Simulation summary

When Zr₃VN₄ (No. 221) (+0.5% isotropic strain within the (001) plane) is calculated with DFT (PBE), the mean atomic volume is 12 A^3/atom.
We ran WC on NbVN₂ (No. 25) (+2.25% isotropic strain within the (001) plane) and found that its mean atomic volume is 10 A^3/atom.
When PtAu (R-3m) is calculated with DFT (PBE), the bulk modulus K is 189 GPa.
We ran DFT (PBEsol) on MgHgB₄C₄ (No. 10) and found that its N(E) within ~0.2 eV of EF is 0.293 states/eV per atom.
When NbWMoSi6 (I4mm) is calculated with DFT-LDA, the N(E) within ~0.2 eV of EF is 0.222 states/eV per atom.
When IrNiGeSi (No. 31) is calculated with DFT (PBE), the heat of formation is -0.5 eV atom⁻¹.
When VTi₂GeSi₅ (No. 107) is calculated with PET-OMat-S (machine-learned potential), the elastic modulus C11 is 142.2 GPa, the elastic modulus C12 is 165.8 GPa, the elastic modulus C13 is 87.68 GPa, the elastic modulus C33 is 234.9 GPa and the elastic modulus C44 is 143.4 GPa.
When Li3Ti8O16 (P-4m2) (+3% uniaxial strain along [001]) is calculated with r2SCAN meta-GGA, the N(E) within ~0.4 eV of EF is 0.286 states/eV per atom.
When B2 CoFe (No. 221) (uniaxially strained by -3% along [110], zero transverse strain) is calculated with MEAM (force field) (remark: without LO-TO splitting), the maximum zone-center phonon frequency (no LO-TO splitting) is 323 cm-1.
We ran r2SCAN meta-GGA on SnSi₇C₈ (No. 156) and found that its heat of formation is -0.1 eV atom⁻¹.
We ran PET-MAD-S 1.6 (machine-learned potential) on In5N4As (Imm2) and found that its bulk modulus K is 111 GPa.
We ran PET-OMat-S (machine-learned potential) on VMo₂N₃ (No. 187) (+1.6% isotropic strain within the (11-20) plane) and found that its mean atomic volume is 10 A^3/atom.
We ran DFT-LDA on B2NP (R3m) (-2.4% biaxial strain in the (0001) plane) (remark: without LO-TO splitting) and found that its maximum zone-center phonon frequency (no LO-TO splitting) is 1016 cm-1.
When cubic perovskite KZnF3 (Pm-3m) (-0.8% uniaxial strain along [001]) is calculated with DFT (PBE), the lowest Γ-point phonon frequency excluding acoustic modes (imaginary reported as negative) is 114.8 cm-1, the orientationally averaged electronic relative permittivity εr,∞ is 2.376, the n_avg (long-wavelength limit, mean over directions) is 1.541 and the birefringence (ne − no) is 0.000. In the lab, unstrained KZnF3 (Pm-3m) shows a refractive index of 1.53 (at 589 nm). In the lab, unstrained KZnF3 (cubic perovskite, Pm-3m) shows an electronic permittivity of 2.34.
We ran DFT (PBE) on In₃P₂As (No. 44) and found that its heat of formation is -0.3 eV atom⁻¹.
When Sc₃InN₄ (No. 166) is calculated with r2SCAN meta-GGA, the bulk modulus K is 207 GPa.
When fcc gold is calculated with DFT (PBEsol), the N(E) within ~0.2 eV of EF is 0.284 states/eV per atom, the average band velocity magnitude at EF is 13.37 10⁵ m/s, the GH is 23.60 GPa, the isotropic Young's modulus in the Voigt–Reuss–Hill (VRH) scheme is 67.75 GPa, the elastic modulus C11 is 192.2 GPa and the elastic modulus C12 is 165.9 GPa. Experimentally, it has a shear modulus of 28 GPa (fcc, polycrystal), a Young's modulus of 79 GPa (fcc), a C11 of 192.3 GPa (fcc, 300 K) and a C12 of 163.8 GPa (fcc, single crystal, 298 K, adiabatic).
When K₄Cl₃Br (No. 166) (+1% isotropic strain within the (0001) plane) is calculated with DFT (PBEsol), the lowest Γ-point phonon frequency excluding acoustic modes (imaginary reported as negative) is 50.60 cm-1 and the orientationally averaged electronic relative permittivity εr,∞ is 2.438.
We ran DFT (PBE) on BaReO3 (P63/mmc) and found that its mean atomic volume is 16 A^3/atom.
When PbSiP₂ (No. 156) (-1.5% (0001) biaxial strain, out-of-plane dimension fixed) is calculated with PBE+D3(BJ), the N(E) within ~0.2 eV of EF is 0.097 states/eV per atom, the strain energy is 5.012 meV per atom and the mean in-plane normal stress in the tension-positive convention is -2.052 GPa.
When MgGeSb₂ (No. 33) is calculated with DFT (PBE) (remark: doubtful: the gap is so narrow that the bands may be inverted), the orientationally averaged effective hole mass (harmonic average) is 0.074 m0.
When MgSeO₄ (magnesium selenate) (No. 63) is calculated with r2SCAN0, the calculated Eg^dir is 6.297 eV.
We ran GFN1-xTB (tight binding) on zinc-blende carborundum (+2% isotropic strain within the (111) plane) and found that its strain energy is 13.36 meV per atom and its mean in-plane normal stress in the tension-positive convention is 9.195 GPa.
We ran DFT (PBEsol) on Ba2ZrTiO6 (Amm2) (+2% biaxial strain in the (001) plane) and found that its mean atomic volume is 14 A^3/atom.
When Ba₃ZrTi₂O₉ (No. 38) (+1% isotropic strain within the (100) plane) is calculated with DFT (PBE), the mean atomic volume is 14 A^3/atom.
When SrTiRu₆Si₄ (No. 191) is calculated with SevenNet-0 (machine-learned potential), the lowest Γ-point phonon frequency excluding acoustic modes (imaginary reported as negative) is -121.5 cm-1.
We ran DFT (PBEsol) on Ge₃Si₃N₈ (No. 146) (-1.2% isotropic strain within the (0001) plane) and found that its lattice parameter along the a axis is 9.296 angstrom, its c-axis lattice parameter is 5.814 angstrom, its ρ_calc is 4.742 g/cc, its average distance from each atom to its closest neighbor is 1.761 angstrom, its shortest N nearest-neighbour distance is 1.731 angstrom and its maximum distance from N to its first-shell neighbors is 1.859 angstrom.
We ran RPBE on Hg₅SeTe₄ (No. 8) (-0.5% isotropic strain within the (001) plane) and found that its strain energy is 0.240 meV per atom and its mean in-plane normal stress in the tension-positive convention is -0.206 GPa.
We ran DFT (PBE) on Ga₅AlAs₆ (No. 21) and found that its calculated bandgap energy is 0.4 eV.
We ran DFT (PBEsol) on SrV2P4O14 (P-1) (+1.5% uniaxial strain along [010], other dimensions held) and found that its average distance from each atom to its closest neighbor is 1.619 angstrom, its shortest V nearest-neighbour distance is 1.935 angstrom and its maximum distance from V to its first-shell neighbors is 2.093 angstrom.
We ran DFT (PBE) on hexagonal pentatantalum trisilicide (+2% isotropic strain within the (0001) plane) and found that its N(E) within ~0.4 eV of EF is 0.670 states/eV per atom, its strain energy is 17.82 meV per atom and its mean in-plane normal stress in the tension-positive convention is 8.536 GPa.
We ran HSEsol on a sheet of Pt2ZrTiS8 (on the lattice of Hf2ZrTiS8) and found that its ionization potential is 6.9 eV.